Computed values

At the RPBE level, interstitial boron at the Σ = 5 (310)[001] symmetrical tilt grain boundary in Al$_{3}$Sc (L12 structure) (area per solute atom of 1.06 nm²) (remark: not checked against measurements) shows an E$_{seg}$ at the most stable site, relative to a bulk Al$_{3}$Sc interstitial site (negative = bound) of -0.92 eV.